According to DFT (r2SCAN), Hf$_4$Ru$_3$Zn intermetallic [Pmmm, orthorhombic] has an average volume of hafnium atoms by Bader partitioning of 13.5 Å3, an average volume of ruthenium atoms by Bader partitioning of 21.8 Å3 and an average volume of zinc atoms by Bader partitioning of 17.3 Å3.